Crystal  Case  Functional  Remark  Result
clean Ge(001)-(2×1) surface  reaction Si3H8(g) → SiH(SiH3)2* + H* (dissociative adsorption) at the two atoms of one dimer (bare Ge and bare Ge), in-plane supercell area 2.56 nm²  HSE06-D3(BJ)//r²SCAN+rVV10  not checked against measurements  adsorption energy before reaction (negative if bound) -1.07 eV; reaction energy (from the separated reactants to the product) -2.31 eV
otherwise H-covered Si(001) with a (2×1) reconstruction  reaction Si2H6(g) → SiH3* + SiH3* (dissociative adsorption; SiH3 goes to the Si atom and SiH3 to the Ge atom) at the two atoms of one dimer (bare Si and bare Ge), in-plane supercell area 2.36 nm²  rev-vdW-DF2//r²SCAN+rVV10  not checked against measurements  adsorption energy before reaction (negative if bound) -0.51 eV; reaction energy (from the separated reactants to the product) -2.16 eV
unpassivated Cu(111) surface  reaction W(CO)6 → W(CO)5* + CO* (dissociative adsorption), in-plane supercell area 0.88 nm²  rev-vdW-DF2//r²SCAN+rVV10  not checked against measurements  adsorption energy before reaction (negative if bound) 0.09 eV; reaction energy (from the separated reactants to the product) -1.16 eV
clean a-InGaZnO<sub>4</sub>  etch step CCl4(g) → CCl3 (on 1 Ga and 1 O) + Cl (on 2 Zn) (CCl4 breaking its C-Cl bond), 1.16 nm² slab cell  rev-vdW-DF2//r²SCAN+rVV10  not checked against measurements; one patch of a glass that a learned potential made  adsorption energy before reaction (negative if bound) -0.79 eV; reaction energy (from the separated reactants to the product) -2.60 eV
GaP(001)-(2×2), H-covered  reaction Mg(C5H5)2(g) + H* → MgC5H5* + C5H6(g) (exchange with a surface group; the molecule's C atom bonds to the surface group's H atom, and the rest of the molecule stays on the surface) at a surface P atom, every dimer bearing a single H, lateral cell area of 1.18 nm²  HSE06-D3(BJ)//r²SCAN+rVV10  not checked against measurements  adsorption energy before reaction (negative if bound) -0.96 eV; reaction energy (from the separated reactants to the separated products) -0.10 eV; reaction energy (from the separated reactants to the adsorbed products, before desorption) -0.60 eV; desorption energy of the gaseous product 0.50 eV
Si(111):F with one F per top Si  etch step (*Si)3SiF + H(g) → (*Si)2SiHF + *Si• (H• breaking the Si-Si back bond), 1.15 nm² slab cell  RPBE//r²SCAN+rVV10  not checked against measurements  adsorption energy before reaction (negative if bound) 0.03 eV
zinc-blende ZnS(110), with one H2S for each top Zn, a third of them split into SH and H  etch step *Zn + *SH + HBr(g) → *Zn-Br + H2S(g) (HBr turning SH into H2S), 1.22 nm² slab cell  r²SCAN+rVV10  not checked against measurements; the reference surface relaxed to a lower form  adsorption energy before reaction (negative if bound) -0.40 eV; reaction energy (from the separated reactants to the separated products) -0.57 eV; reaction energy (from the separated reactants to the separated products, at the best site found) -0.59 eV
hydroxylated (101) surface of α-cristobalite SiO<sub>2</sub>, 4.9 OH nm⁻², all single silanols  reaction O-H* + SiMe3(NMe2) → O-SiMe3* + HNMe2 (first ligand exchange), in-plane supercell area 1.63 nm²  rev-vdW-DF2//r²SCAN+rVV10  not checked against measurements  adsorption energy before reaction (negative if bound) -0.97 eV; reaction energy (from the separated reactants to the separated products) -0.89 eV; reaction energy (from the separated reactants to the adsorbed products, before desorption) -1.67 eV; desorption energy of the gaseous product 0.78 eV
fluorinated α-Al<sub>2</sub>O<sub>3</sub>(0001) with 10.2 F/nm²  ligand transfer F* + Hhfac → hfac* + HF, which hands hfac to a top Al atom (originally bonded to 2 O and 2 F), 1.37 nm² slab cell  ωB97M-V//r²SCAN+rVV10  not checked against measurements; the starting site has a lower form  adsorption energy before reaction (negative if bound) -1.28 eV; reaction energy (from the separated reactants to the separated products) -0.73 eV; reaction energy (from the separated reactants to the adsorbed products, before desorption) -0.98 eV; desorption energy of the gaseous product 0.25 eV
fluorinated β-Ga2O3(010), with 11.6 F per nm²  ligand transfer F* + AlCl(CH3)2 → Cl* + AlF(CH3)2, which hands Cl to a top Ga atom (originally bonded to 3 F and 2 O; already with 1 Cl in place of as many F), 1.37 nm² cell  HSE06-D3(BJ)//r²SCAN+rVV10  not checked against measurements; the surface is metastable, as it has a lower form  adsorption energy before reaction (negative if bound) -2.04 eV
(111)-oriented iridium with a clean surface  etch step O3(g) → O (on 1 Ir) + O2 (on 2 Ir) (O3 breaking its O-O bond), 1.02 nm² slab cell  RPBE//r²SCAN+rVV10  not checked against measurements  adsorption energy before reaction (negative if bound) -1.50 eV
hydroxylated monoclinic HfO<sub>2</sub>(-111) with 2.3 terminal and 2.3 bridging OH/nm²  reaction O-H* + Ru(EtCp)2 → O-Ru(EtCp)* + EtCpH (first ligand exchange), in-plane supercell area 1.31 nm²  ωB97M-V//r²SCAN+rVV10  not checked against measurements; the reference surface relaxed to a lower form  adsorption energy before reaction (negative if bound) -1.13 eV; reaction energy (from the separated reactants to the separated products) 2.08 eV; reaction energy (from the separated reactants to the separated products, at the best site found) 0.68 eV; reaction energy (from the separated reactants to the adsorbed products, before desorption) 0.74 eV; desorption energy of the gaseous product 1.34 eV
In<sub>0.5</sub>Ga<sub>0.5</sub>As (110) surface, no adsorbates  etch step HBr(g) → Br (on 1 Ga) + H (on 1 As) (HBr splitting its H-Br bond, starting over Ga and As), 1.46 nm² slab cell  HSE06-D3(BJ)//r²SCAN+rVV10  not checked against measurements; the alloy is an ordered stand-in  adsorption energy before reaction (negative if bound) -0.47 eV; reaction energy (from the separated reactants to the product) -1.36 eV; energy of the same dissociation (from the separated reactants to its lowest product found, which may be bonded otherwise than in the equation) -1.57 eV
ZrF<sub>4</sub>(100) in the β phase  ligand transfer F* + AlCl2(CH3) → Cl* + AlFCl(CH3), which hands Cl to a top Zr atom (originally bonded to 6 F), 1.54 nm² slab cell  HSE06-D3(BJ)//r²SCAN+rVV10  not checked against measurements  adsorption energy before reaction (negative if bound) -1.65 eV; reaction energy (from the separated reactants to the separated products) 0.01 eV; reaction energy (from the separated reactants to the adsorbed products, before desorption) -1.80 eV; desorption energy of the gaseous product 1.81 eV
H/GaN(0001) (adsorbed H outside the reacting site, 1 In atom in the nearest like top-layer site not bonded to it)  reaction NH3(g) + CH3* → NH2* + CH4(g) (exchange with a surface group; the molecule's H atom bonds to the surface group's C atom, and the rest of the molecule stays on the surface) at a surface Ga atom, H on 3 of every 4 surface atoms, including a neighbouring Ga, 1.05 nm² slab cell  r²SCAN+rVV10  not checked against measurements  adsorption energy before reaction (negative if bound) -1.95 eV; reaction energy (from the separated reactants to the separated products) -0.79 eV; reaction energy (from the separated reactants to the adsorbed products, before desorption) -0.68 eV
otherwise H-covered Ge(001)-2×1  reaction BH3(g) → BH2* + H* (dissociative adsorption; BH2 goes to the Sn atom and H to the Ge atom) at the two atoms of one dimer (bare Ge and bare Sn), 2.56 nm² cell  r²SCAN+rVV10  not checked against measurements  adsorption energy before reaction (negative if bound) -1.31 eV; reaction energy (from the separated reactants to the product) -1.46 eV
amorphous form of AlOF  ligand transfer F* + Hacac → acac* + HF, which hands acac to a top Al atom (originally bonded to 4 F and 2 O), 1.39 nm² slab cell  rev-vdW-DF2//r²SCAN+rVV10  not checked against measurements; one site of one small amorphous model; the starting site has a lower form  adsorption energy before reaction (negative if bound) -1.16 eV; reaction energy (from the separated reactants to the separated products, in the surface's lowest form found) -0.55 eV
(0001) surface of β-Si<sub>3</sub>N<sub>4</sub> covered by 6.0 NH<sub>2</sub> and 6.0 NH per nm²  reaction N-AlMe2* + NH3 → N-AlMe(NH2)* + CH4 (co-reactant's ligand exchange; following N-H* + AlMe3 → N-AlMe2* + CH4; the grafted Al is bonded to one N and two NH2 of the surface), in-plane supercell area 1.50 nm²  RPBE//r²SCAN+rVV10  not checked against measurements  adsorption energy before reaction (negative if bound) -0.05 eV; reaction energy (from the separated reactants to the separated products) -0.82 eV; reaction energy (from the separated reactants to the separated products, at the best site found) -1.21 eV; reaction energy (from the separated reactants to the adsorbed products, before desorption) -0.77 eV; desorption energy of the gaseous product -0.05 eV
F/H-terminated AlN(10-10) (one F per surface Al, one H per surface N)  etch step *AlF + HF(g) → *AlF-F + H (on 1 N) (HF splitting its H-F bond), A<sub>cell</sub> = 0.93 nm²  rev-vdW-DF2//r²SCAN+rVV10  not checked against measurements  adsorption energy before reaction (negative if bound) -0.46 eV; reaction energy (from the separated reactants to the product) 0.17 eV
monolayer MoS2, with one top S in 16 missing  etch step CHF3(g) → CHF2 (on 1 S) + F (on 2 Mo) (CHF3 breaking its C-F bond), 1.40 nm² slab cell  RPBE//r²SCAN+rVV10  not checked against measurements  adsorption energy before reaction (negative if bound) 0.12 eV; reaction energy (from the separated reactants to the product) 2.02 eV
4H-SiC(000-1), with one H on each top C atom  etch step (*Si)3CH + HF(g) → (*Si)2CH2 + *SiF (HF breaking the C-Si back bond), 0.98 nm² cell  HSE06-D3(BJ)//r²SCAN+rVV10 with a ωB97M-V cluster correction  not checked against measurements; on the hexagonally stacked one of this polytype's two terraces  adsorption energy before reaction (negative if bound) -0.17 eV